First-principles data

tetragonal AgZnInTe3 [#122] by hybrid DFT (HSE06) => ΔEf -0.47 eV per atom
InSiS3 [R-3] by r2SCAN+rVV10 => ΔEf -0.74 eV per atom
α-SrSiO3 [#15] by DD-r2SCANH with spin-orbit coupling => DD-r2SCANH minimum direct gap minus fundamental gap 0.06 eV
rhombohedral Mn2Fe4GeSi [#166] by DFT (r2SCAN) => magnetic moment 0.00 Bohr magnetons per atom
monoclinic ScV3O9 [#11], spin-unpolarized by hybrid DFT (HSE06) => calculated band gap 1.95 eV
orthorhombic Pd2Se3 [#59] by DFT (r2SCAN) => calculated density 6.00 g/cc, ΔE vs. competing phases 10 meV per atom, cohesive energy per atom 3.50 eV per atom
HfGe2O6 [Pbcn], (010) surface by DFT (r2SCAN) => E_surf 1.49 J/m^2
zinc-blende CdSe [F-43m] by r2SCAN+rVV10 => calculated band gap 1.00 eV; vs measured: band gap = 1.7 eV (sphalerite, 300 K, direct)
orthorhombic ThCr2B6 [#71] by DFT (r2SCAN) => calculated density 7.84 g/cc, ΔE vs. competing phases -4 meV per atom, cohesive energy per atom 6.12 eV per atom, N(EF) 0.29 per eV per atom
Zn2Si2AsP3 [C2] by a fit to the RPA's screening (on r2SCAN's bands) => inverse screening length 1.25 Å⁻¹
Ni3Pt4Ga [I4/mmm] by DFT (LDA) => average formation energy E_f for a vacancy set 1.28 eV
tetragonal PbMg8Be7Te16 [#82] by HSEsol => calculated band gap 1.51 eV
Rb2Bi3 [Fmmm] by r2SCAN+rVV10 => calculated density 6.27 g/cc, ΔE vs. competing phases 35 meV per atom, cohesive energy per atom 2.24 eV per atom, N(EF) 0.12 per eV per atom
KGeP [P63mc] by the study of doping limits (r2SCAN+rVV10, against HSE06's band edges) => n-type doping limit below the conduction band minimum 0.33 eV, p-type dopability limit above the valence band edge -0.59 eV, max(n-type doping limit below CBM, p-type doping limit above VBM) 0.33 eV
orthorhombic MgPt4Au (131) [#65] by DFT (r2SCAN) => adsorption energy of intact CH4 (r²SCAN) -0.11 eV
cubic V2ReOs (331) [#225] by DFT (r2SCAN) => work function Φ 4.48 eV
orthorhombic MgSnAsP (013) [#24] by r2SCAN+rVV10 => E_surf 0.89 J/m^2
cubic BiIrS [#198] by G0W0 from r2SCAN (with r2SCAN's spin-orbit coupling added) => calculated minimum direct band gap (G0W0+SOC) 1.38 eV, calculated minimum direct gap minus fundamental gap from G0W0 with spin-orbit coupling 0.29 eV
tetragonal Zr5TaSi4 (310) [#83] by DFT (r2SCAN) => E_surf 2.26 J/m^2
hexagonal MnPdAs [#189] by DFT (r2SCAN) => calculated density 8.10 g/cc, ΔE vs. competing phases 30 meV per atom, cohesive energy per atom 3.83 eV per atom, N(EF) 0.29 per eV per atom
InSiSe3 [P-31m] by r2SCAN+rVV10 => shallow-donor binding energy in the hydrogenic effective-mass approximation 14.7 meV, effective Bohr radius of a hydrogenic donor 40.0 Å, total (electronic + ionic) dielectric constant ε0 for screening of a point charge 12.4
NASICON-type AgTi2(PO4)3 by DFT (r2SCAN) => hole polaron level above the VBM 1.84 eV, hole self-trapping energy 0.86 eV
HoMn6Ge6 [P6/mmm], (10-10) surface by DFT (r2SCAN) => E_surf 1.39 J/m^2
triclinic Gd8CoAl7O24 [#2] by DFT (r2SCAN) => bulk modulus 203 GPa